Calculated properties

Task: estimate the RPBE result for one Co atom coadsorbed with 0.25 monolayer of S on Ru(0001) (remark: not checked against measurements; the added element's arrangement is assumed).
Answer: E_d (hopping, easiest direction) 0.313 eV

Task: estimate the PBEsol result for a single Co adatom on Cu(100) under 1.5% of biaxial compression (remark: not checked against measurements).
Answer: E_d (hopping, easiest direction) 0.721 eV and adatom–surface atom exchange barrier, E_ex 1.005 eV

Task: estimate the PBEsol result for an isolated Mo adatom on the single-layer Ta0.75Mo0.25/Ta(110) surface alloy (remark: not checked against measurements; the added element's arrangement is assumed).
Answer: E_d (hopping, easiest direction) 1.123 eV

Q: What does PBEsol give for an individual cobalt atom on otherwise adsorbate-free silicon (100) with rows of buckled dimers forming a p(2×2) structure (remark: the same calculation in r2SCAN+rVV10 missed its lab check on barriers; the adatom is metastable, as it's lower once it enters or rearranges the surface; it may sink or react before it hops; it lies within the top layers, so is no ordinary adatom; assumes that the spin changes freely along the path)?
A: The E_d (hopping, easiest direction) is 1.215 eV.